Computed values

formula & space group & system & functional & room-temperature resistivity [μΩ cm] & experimental value \\
\hline
RhIrAl2 & P4/mmm & - & r2SCAN & 5.5 & - \\
alpha-Ti & P6_3/mmc & -3.6% biaxial strain in the (0001) plane, other dimensions held & PBEsol & 42.5 & unstrained Ti (P63/mmc): resistivity = 40 μΩ cm (bulk value) \\
yuanjiangite (AuSn) & - & at 2 GPa & PBEsol & 10.6 & AuSn (P63/mmc) at ambient pressure: resistivity = 8 μΩ cm (298 K) \\
Ti2RuAl & P4/mmm & - & r2SCAN & 50.4 & - \\
LiPt2 & Fd-3m & - & PBEsol & 15.8 & - \\
C15 ZrMo2 & Fd-3m & at 5 GPa & PBEsol & 12.1 & - \\
L12 LuPd3 & - & - & PBEsol & 10.6 & - \\
fcc Pt & - & -1.5% biaxial strain in the (001) plane & PBEsol & 7.8 & unstrained Pt (Fm-3m): resistivity = 10 μΩ cm (293 K, wire) \\